Within HSE06 on r2SCAN geometries, an O atom (bonded to 2 In and 2 Ga at 1.85 to 2.36 Å) in amorphous phase of In-Ga-Zn-O with 1:2:1 cation stoichiometry (defect-free, quenched sample 5) (remark: such values missed their lab check; a learned potential made the glass) is found to have a C_Q(¹⁷O) of -2.17 MHz.
gaseous Cu(acac)(py) (name: (acetylacetonato)(pyridine)copper) was studied in PBE0-D3(BJ)//ωB97X-D3(BJ) (remark: not checked against measurements), where its adiabatic electron affinity Eea equals 0.45 eV and its anion vertical detachment energy equals 0.61 eV.